1. gas-phase reaction AlMeCl2(PH3) → AlMeCl2 + PH3: a collision-limit estimate on CCSD(T)//PBE0-D3(BJ) (remark: not checked against measurements) upper bound on log10(k∞/s⁻¹) at 200 °C 10.7, upper bound on log10(k∞/s⁻¹) at 300 °C 11.7, upper bound on log10(k∞/s⁻¹) at 400 °C 12.5
2. the gas-phase reaction TiCl3(NH2) → TiCl3 + NH2: a collision-limit estimate on CCSD(T)//PBE0-D3(BJ) (remark: not checked against measurements) upper bound on log10(k∞/s⁻¹) at 200 °C -19.6, upper bound on log10(k∞/s⁻¹) at 300 °C -13.2, upper bound on log10(k∞/s⁻¹) at 400 °C -8.7
3. the gas-phase reaction GaMe2(CH2tBu) → GaMe2 + CH2tBu: a collision-limit estimate on PBE0-D3(BJ) (remark: not checked against measurements) upper bound on log10(k∞/s⁻¹) at 200 °C -12.6, upper bound on log10(k∞/s⁻¹) at 300 °C -6.9, upper bound on log10(k∞/s⁻¹) at 400 °C -3.0
4. gas-phase reaction [ZnH(vinyl)]2 → 2 ZnH(vinyl): a collision-limit estimate on ωB97M(2)//PBE0-D3(BJ) (remark: not checked against measurements; at the collision or kT/h limit) upper bound on log10(k∞/s⁻¹) at 200 °C 13.0
5. the gas-phase reaction HfCp(OtBu)3 → HfCp(OtBu)2 + OtBu: a collision-limit estimate on ωB97M-V//PBE0-D3(BJ) (remark: not checked against measurements) upper bound on log10(k∞/s⁻¹) at 200 °C -32.5, upper bound on log10(k∞/s⁻¹) at 300 °C -23.3, upper bound on log10(k∞/s⁻¹) at 400 °C -16.8
6. gas-phase reaction Hf(iBu)4 → Hf(iBu)3 + iBu: a collision-limit estimate on ωB97M(2)//PBE0-D3(BJ) (remark: not checked against measurements) upper bound on log10(k∞/s⁻¹) at 200 °C -16.2, upper bound on log10(k∞/s⁻¹) at 300 °C -9.7, upper bound on log10(k∞/s⁻¹) at 400 °C -5.1
7. gas-phase reaction Ru(PF3)4 → Ru(PF3)3 + PF3: a collision-limit estimate on ωB97M-V//PBE0-D3(BJ) (remark: not checked against measurements; a ground state's spin is unsure) upper bound on log10(k∞/s⁻¹) at 200 °C -0.2, upper bound on log10(k∞/s⁻¹) at 300 °C 3.2, upper bound on log10(k∞/s⁻¹) at 400 °C 5.6
8. gas-phase reaction [GaH2(OH)]2 → 2 GaH2(OH): a collision-limit estimate on r2SCAN-D4//PBE0-D3(BJ) (remark: not checked against measurements) upper bound on log10(k∞/s⁻¹) at 200 °C -1.1, upper bound on log10(k∞/s⁻¹) at 300 °C 2.3, upper bound on log10(k∞/s⁻¹) at 400 °C 4.8
9. the gas-phase reaction SnMe3(tBu) → SnMe3 + tBu: a collision-limit estimate on PBE0-D3(BJ) (remark: not checked against measurements) upper bound on log10(k∞/s⁻¹) at 200 °C -5.7, upper bound on log10(k∞/s⁻¹) at 300 °C -1.2, upper bound on log10(k∞/s⁻¹) at 400 °C 2.0
10. gas-phase reaction ClF3 → ClF2 + F: a collision-limit estimate on ωB97M(2)//PBE0-D3(BJ) (remark: not checked against measurements) upper bound on log10(k∞/s⁻¹) at 200 °C -3.5, upper bound on log10(k∞/s⁻¹) at 300 °C 0.1, upper bound on log10(k∞/s⁻¹) at 400 °C 2.6
11. the gas-phase reaction MoO2(OMe)2 → MoO2(OMe) + OMe: a collision-limit estimate on PBE0-D3(BJ) (remark: not checked against measurements) upper bound on log10(k∞/s⁻¹) at 200 °C -23.6, upper bound on log10(k∞/s⁻¹) at 300 °C -16.1, upper bound on log10(k∞/s⁻¹) at 400 °C -10.8
12. gas-phase reaction AgCl(OH2) → AgCl + H2O: a collision-limit estimate on ωB97M(2)//PBE0-D3(BJ) (remark: not checked against measurements) upper bound on log10(k∞/s⁻¹) at 200 °C 7.9, upper bound on log10(k∞/s⁻¹) at 300 °C 9.4, upper bound on log10(k∞/s⁻¹) at 400 °C 10.4
13. the gas-phase reaction [ZnBr2]2 → 2 ZnBr2: a collision-limit estimate on r2SCAN-D4//PBE0-D3(BJ) (remark: not checked against measurements) upper bound on log10(k∞/s⁻¹) at 200 °C 6.9, upper bound on log10(k∞/s⁻¹) at 300 °C 8.6, upper bound on log10(k∞/s⁻¹) at 400 °C 9.8
14. gas-phase reaction TaCpCl4 → TaCl4 + Cp: a collision-limit estimate on ωB97M(2)//PBE0-D3(BJ) (remark: not checked against measurements) upper bound on log10(k∞/s⁻¹) at 200 °C -11.6, upper bound on log10(k∞/s⁻¹) at 300 °C -5.9, upper bound on log10(k∞/s⁻¹) at 400 °C -1.9
15. gas-phase reaction AlMe2(vinyl) → AlMe2 + vinyl: a collision-limit estimate on PBE0-D3(BJ) (remark: not checked against measurements) upper bound on log10(k∞/s⁻¹) at 200 °C -21.8, upper bound on log10(k∞/s⁻¹) at 300 °C -14.8, upper bound on log10(k∞/s⁻¹) at 400 °C -9.8
16. gas-phase reaction MgH2 → MgH + H: a collision-limit estimate on ωB97M-V//PBE0-D3(BJ) (remark: not checked against measurements) upper bound on log10(k∞/s⁻¹) at 200 °C -16.8, upper bound on log10(k∞/s⁻¹) at 300 °C -11.0, upper bound on log10(k∞/s⁻¹) at 400 °C -6.9
17. gas-phase reaction ScF → Sc + F: a collision-limit estimate on PBE0-D3(BJ) (remark: not checked against measurements; a ground state's spin is unsure) upper bound on log10(k∞/s⁻¹) at 200 °C -50.0, upper bound on log10(k∞/s⁻¹) at 300 °C -38.5, upper bound on log10(k∞/s⁻¹) at 400 °C -30.4
18. gas-phase reaction GaH2(NEtMe) → GaH(NEtMe) + H: a collision-limit estimate on CCSD(T)//PBE0-D3(BJ) (remark: not checked against measurements) upper bound on log10(k∞/s⁻¹) at 200 °C -21.9, upper bound on log10(k∞/s⁻¹) at 300 °C -15.2, upper bound on log10(k∞/s⁻¹) at 400 °C -10.5
19. gas-phase reaction NiCl2 → NiCl + Cl: a collision-limit estimate on CCSD(T)//PBE0-D3(BJ) (remark: not checked against measurements; the program warned about an electronic state; a large T1 diagnostic) upper bound on log10(k∞/s⁻¹) at 200 °C -24.4, upper bound on log10(k∞/s⁻¹) at 300 °C -17.3, upper bound on log10(k∞/s⁻¹) at 400 °C -12.3
20. gas-phase reaction SnCl3I → SnCl2I + Cl: a collision-limit estimate on r2SCAN-D4//PBE0-D3(BJ) (remark: not checked against measurements) upper bound on log10(k∞/s⁻¹) at 200 °C -19.1, upper bound on log10(k∞/s⁻¹) at 300 °C -12.7, upper bound on log10(k∞/s⁻¹) at 400 °C -8.2
21. gas-phase reaction Pt(PF3)2 → Pt(PF3) + PF3: a collision-limit estimate on ωB97M-V//PBE0-D3(BJ) (remark: not checked against measurements) upper bound on log10(k∞/s⁻¹) at 200 °C -1.4, upper bound on log10(k∞/s⁻¹) at 300 °C 1.9, upper bound on log10(k∞/s⁻¹) at 400 °C 4.3
22. gas-phase reaction ReCp(CO)2(NMe3) → ReCp(CO)2 + NMe3: a collision-limit estimate on r2SCAN-D4//PBE0-D3(BJ) (remark: not checked against measurements) upper bound on log10(k∞/s⁻¹) at 200 °C 0.4, upper bound on log10(k∞/s⁻¹) at 300 °C 3.8, upper bound on log10(k∞/s⁻¹) at 400 °C 6.1
23. gas-phase reaction [ZnH(OtBu)]2 → 2 ZnH(OtBu): a collision-limit estimate on r2SCAN-D4//PBE0-D3(BJ) (remark: not checked against measurements) upper bound on log10(k∞/s⁻¹) at 200 °C 0.7, upper bound on log10(k∞/s⁻¹) at 300 °C 3.9, upper bound on log10(k∞/s⁻¹) at 400 °C 6.2
24. gas-phase reaction Rh(EtCp)(chd) → Rh(EtCp) + chd, chd: 1,3-cyclohexadiene: a collision-limit estimate on ωB97M-V//PBE0-D3(BJ) (remark: not checked against measurements; unsure, as CCSD(T) disagrees) upper bound on log10(k∞/s⁻¹) at 200 °C -13.2, upper bound on log10(k∞/s⁻¹) at 300 °C -7.1, upper bound on log10(k∞/s⁻¹) at 400 °C -2.9
25. the gas-phase reaction Si(CF3)(NMe2)3 → Si(CF3)(NMe2)2 + NMe2: a collision-limit estimate on ωB97M-V//PBE0-D3(BJ) (remark: not checked against measurements) upper bound on log10(k∞/s⁻¹) at 200 °C -26.2, upper bound on log10(k∞/s⁻¹) at 300 °C -18.1, upper bound on log10(k∞/s⁻¹) at 400 °C -12.5
26. the gas-phase reaction SiH → Si + H: a collision-limit estimate on PBE0-D3(BJ) (remark: not checked against measurements) upper bound on log10(k∞/s⁻¹) at 200 °C -17.1, upper bound on log10(k∞/s⁻¹) at 300 °C -11.5, upper bound on log10(k∞/s⁻¹) at 400 °C -7.5
27. gas-phase reaction ZnCl(NH2) → Zn(NH2) + Cl: a collision-limit estimate on ωB97M-V//PBE0-D3(BJ) (remark: not checked against measurements) upper bound on log10(k∞/s⁻¹) at 200 °C -33.1, upper bound on log10(k∞/s⁻¹) at 300 °C -24.5, upper bound on log10(k∞/s⁻¹) at 400 °C -18.4
28. gas-phase reaction La(guan)3 → La(guan)2 + guan, guan: N,N'-diisopropyl-2-dimethylamidoguanidinato: a collision-limit estimate on ωB97M-V//PBE0-D3(BJ) (remark: not checked against measurements; the functionals disagree widely) upper bound on log10(k∞/s⁻¹) at 200 °C -32.1, upper bound on log10(k∞/s⁻¹) at 300 °C -22.5, upper bound on log10(k∞/s⁻¹) at 400 °C -15.8
29. gas-phase reaction SiMe3F → SiMe3 + F: a collision-limit estimate on ωB97M-V//PBE0-D3(BJ) (remark: not checked against measurements) upper bound on log10(k∞/s⁻¹) at 200 °C -56.7, upper bound on log10(k∞/s⁻¹) at 300 °C -43.7, upper bound on log10(k∞/s⁻¹) at 400 °C -34.7
30. gas-phase reaction Ta(NEt)Br3 → Ta(NEt)Br2 + Br: a collision-limit estimate on r2SCAN-D4//PBE0-D3(BJ) (remark: not checked against measurements) upper bound on log10(k∞/s⁻¹) at 200 °C -27.9, upper bound on log10(k∞/s⁻¹) at 300 °C -19.9, upper bound on log10(k∞/s⁻¹) at 400 °C -14.4
31. gas-phase reaction Sb(NHMe)3 → Sb(NHMe)2 + NHMe: a collision-limit estimate on PBE0-D3(BJ) (remark: not checked against measurements) upper bound on log10(k∞/s⁻¹) at 200 °C -7.7, upper bound on log10(k∞/s⁻¹) at 300 °C -3.0, upper bound on log10(k∞/s⁻¹) at 400 °C 0.3
32. the gas-phase reaction Sn(NMe2)3(OiPr) → Sn(NMe2)3 + OiPr: a collision-limit estimate on ωB97M-V//PBE0-D3(BJ) (remark: not checked against measurements) upper bound on log10(k∞/s⁻¹) at 200 °C -15.3, upper bound on log10(k∞/s⁻¹) at 300 °C -9.1, upper bound on log10(k∞/s⁻¹) at 400 °C -4.7